compound; symmetry; theory; modulus of rigidity [GPa]; E [GPa]; lab value
copper cobalt oxide (CuCo₂O₄); P1̄; r2SCAN+U; 68; 180; -
Ba3Mn4Cd2As4; I4/mmm; r2SCAN meta-GGA; 16; 43; -
copper manganese oxide (CuMn₃O₄); Cmmm; r2SCAN+U; 52; 139; -
InNb6Te3Se5; P-6; r2SCAN meta-GGA; 47; 119; -
yttrium cobalt silicide (YCoSi₂); Immm; r2SCAN meta-GGA; 78; 195; -
AsCuMnNaTe; P3m1; r2SCAN meta-GGA; 17; 45; -
intermetallic Zr₄Mn₆InGa; P3̄m1; r2SCAN meta-GGA; 64; 154; -
intermetallic VMnRu₂; Fm3̄m; r2SCAN meta-GGA; 111; 288; -
TlLaTe2; R-3m; r2SCAN+rVV10; 18; 46; -
LiCr2NbVO8; Cc; r2SCAN+U; 62; 156; -
Cr2Ru3Al; P-3m1; DFT (PBEsol); 120; 310; -
LiCl; P63mc; r2SCAN meta-GGA; 9; 25; LiCl (NaCl structure, Fm-3m): shear modulus = 19.23 GPa (polycrystal, 298 K, Voigt-Reuss-Hill average of single-crystal constants, from single-crystal elastic constants), Young's modulus = 47.97 GPa (polycrystal, 298 K, Voigt-Reuss-Hill average of single-crystal constants, from single-crystal elastic constants)
vanadium tungsten oxide (VWO₄); Cmmm; r2SCAN+U; 92; 245; -
Ga₂O₈Si₂Sr; P2₁/c; r2SCAN meta-GGA; 36; 92; -
cadmium thallium arsenide (CdTlAs); Pnma; r2SCAN meta-GGA; 19; 51; -
zinc tin nitride (ZnSnN₂); Pmc2₁; r2SCAN+rVV10; 70; 182; -
scandium palladium boride (ScPdB); Cmcm; r2SCAN meta-GGA; 79; 203; -
Co4Ni7PtH; P4/mmm; r2SCAN meta-GGA; 100; 261; -
Cu₂Ge₇Ni₆Si; Pm; r2SCAN+rVV10; 43.2; 117; -
MnFeGa2Rh4O12; P-6m2; r2SCAN+U; 90; 238; -
F₈Mn₂Na₈O₃Zn; P3m1; r2SCAN+U; 29; 75; -
intermetallic Cr₂Mn₂Ir₃Pt; Pmm2; r2SCAN meta-GGA; 100; 258; -
Ba₄MoO₁₂RuYZn; Pmmn; r2SCAN+U+rVV10; 74; 191; -
Fe₂SbSnTaV; P4̄m2; r2SCAN meta-GGA; 63; 160; -